DFT results

r2SCAN run on Mo (Im3̄m), interstitial C atom, in equilibrium with CH₄ and H₂ at 1 bar each, compound phases excluded (remark: this method missed its lab check on heats of solution) finished: log10 of the equilibrium concentration of dissolved C in atoms per host atom at 100 °C = -26.4, log10 of the equilibrium concentration of dissolved C in atoms per host atom at 400 °C = -12.1, log10 of the equilibrium concentration of dissolved C in atoms per host atom at 800 °C = -5.3
r2SCAN run on amorphous InGaZnO_x (In/Ga/Zn molar ratio 3/1/1), In atom (bonded to 5 O; to 6 O without the defect; 3.09 Å from the defect) at interstitial H (charge +1; as a hydroxyl; nearest metals Ga at 2.4 Å, Zn at 2.7 Å, Zn at 2.8 Å, Zn at 2.9 Å and Ga at 3.0 Å) (remark: such values missed their lab check, which had only other elements; a learned potential made the glass) finished: C_Q (e²qQ/h) of ¹¹⁵In = -415 MHz, asymmetry parameter η of the electric field gradient tensor = 0.56
PBEsol at r²SCAN's lattice run on monoclinic HfO₂ (P2₁/c), pair made of an interstitial H atom and S on the O site, charge -1, at a 3-fold site of O, C1 symmetry, local vibrational mode: the highest of 3 finished: wave number within the harmonic approximation = 1580 1/cm
HSE06 on r²SCAN geometries run on reduced-density amorphous InGaZnO₄ (ρ = 5.24 g cm⁻³), O atom (bonded to 1 In and 3 Zn at 1.89 to 2.28 Å), pristine, quenched model 2 (remark: such values missed their lab check; a learned potential made the glass) finished: ¹⁷O quadrupolar coupling constant C_Q = -2.28 MHz
RPBE on r²SCAN geometries run on AlNi (Pm3̄m), Ga on the Al site, rich conditions defined by equilibrium with the elemental solids or by vacancy formation energies falling to zero, other intermetallic or compound phases disregarded (remark: not checked against measurements) finished: heat of solution of bulk gallium at the Ni-rich limit = -0.67 eV, heat of solution of bulk gallium at the Al-rich limit = 0.37 eV
CCSD(T)//ωB97X-D3(BJ) run on electron-impact ion-pair formation from gas-phase CF₃OCHF₂ producing CF₃O⁻ and CHF₂⁺, parent molecule: difluoromethyl trifluoromethyl ether (remark: not checked against measurements) finished: Eth (thermochemical, 0 K) = 8.74 eV
r²SCAN+rVV10 run on SiO₂ on Si(001), model 2, Si dangling bond (backed by three Si, a model of the Pb1 centre) near the interface, 1.1 Å into the Si from interface 2, total charge 0, reaction: Si• + H2 → Si-H + H (remark: one path at one site in one model; the released atom ends up bonded, not free; the same calculation in HSE06 missed its lab check) finished: ETS − EIS = 0.98 eV, backward barrier = 0.59 eV, total-energy change from initial to final state = 0.39 eV
r²SCAN+rVV10 run on zinc blende Al₀.₇₅Sc₀.₂₅N doped with 4.17% Lu on the cation sites, zero pressure, one Al₃₄Sc₁₂Lu₂N₄₈ SQS (remark: the same calculation in HSE06 missed its lab check) finished: calculated energy gap (counting any defect levels) = 3.23 eV